Task: estimate the HSE06 result for Sn on Ge's site next to interstitial H in diamond-cubic Ge [Fd-3m] (at the measured lattice, charge 0, spin 1/2, about C3v symmetry, nucleus: Ge with 3 Ge at 2.43 to 2.45 Å and 1 Sn at 2.60 Å, 2.6 Å from the atom with the most spin, mean of 3 alike) (remark: this charge is never the stable one; sensitive to the k-mesh; rough, as it's sensitive to the k-mesh; the isotropic part lacks core polarization).
Answer: principal ⁷³Ge hyperfine value (smallest in size) -3.55 MHz, principal ⁷³Ge hyperfine value (middle in size) -3.98 MHz and principal ⁷³Ge hyperfine value (largest in size) -8.25 MHz